* MgYRbBr₆ (space group P3̄1c, no. 163): r2SCAN+rVV10 calculated least direct gap 4.84 eV